## tetragonal SnBaLi2S4 (I-42m, No. 121)
DFT (r2SCAN) results
incompressibility: 40 GPa

## Sr5Bi3O (I4/mcm)
r2SCAN+rVV10 results
incompressibility: 35 GPa

## zircon-type VTmO4
DFT (r2SCAN) results
incompressibility: 153 GPa

## tetragonal Zn4Rh3Li (I4/mmm, No. 139)
DFT (r2SCAN) results
incompressibility: 148 GPa

## Ge2Te3 (R-3m)
r2SCAN+D4 results
incompressibility: 31 GPa

## orthorhombic Ta4SiTe4 (Pbam, No. 55)
DFT (r2SCAN) results
incompressibility: 21 GPa

## monoclinic NbTi4C4 (C2/m, No. 12)
DFT (r2SCAN) results
incompressibility: 217 GPa

## orthorhombic VYO3 (Pnma, No. 62)
DFT (r2SCAN) results
incompressibility: 199 GPa

## rhombohedral Bi2PbSe4 (R-3m, No. 166)
r2SCAN+rVV10 results
incompressibility: 37 GPa

## tetragonal InPdSb (P4_2/mmc, No. 131)
DFT (r2SCAN) results
incompressibility: 89 GPa

## tetragonal MoSc2O6 (P4_2/mnm, No. 136)
r2SCAN+U results
incompressibility: 197 GPa

## rhombohedral Ba2PBr (R-3m, No. 166)
DFT (r2SCAN) results
incompressibility: 29 GPa

## monoclinic Al2Si2O7 (C2/m, No. 12)
DFT (r2SCAN) results
incompressibility: 195 GPa

## Ga(NH3)3F3 (P21/c)
r2SCAN+rVV10 results
incompressibility: 40 GPa

## triclinic Nb8Lu7SrC16 (P-1, No. 2)
DFT (r2SCAN) results
incompressibility: 205 GPa

## monoclinic Fe7Ge3 (C2/m, No. 12)
r2SCAN+rVV10 results
incompressibility: 147 GPa

## trigonal NiMoP8 (P-31c, No. 163)
DFT (r2SCAN) results
incompressibility: 146 GPa

## monoclinic SnZn2SiN4 (Pc, No. 7)
r2SCAN+rVV10 results
incompressibility: 182 GPa

## TeSe (P1)
r2SCAN+rVV10 results
incompressibility: 23 GPa

## orthorhombic Ga2Mg4Sr (Cmmm, No. 65)
DFT (r2SCAN) results
incompressibility: 43 GPa

## cubic Ta4K3O12 (Im-3m, No. 229)
DFT (r2SCAN) results
incompressibility: 209 GPa

## rhombohedral Ga4HgAs4S (R3m, No. 160)
r2SCAN+rVV10 results
incompressibility: 72 GPa

## Y5Zn2Bi (I4/mcm)
DFT (r2SCAN) results
incompressibility: 58 GPa

## tetragonal AuCs4Cl3 (P4/mmm, No. 123)
r2SCAN+rVV10 results
incompressibility: 20 GPa